DFT results

NiSi$_{3}$Zr (Cmmm); HSE03; density of states within about 0.2 eV of the Fermi energy 0.167 states/eV per atom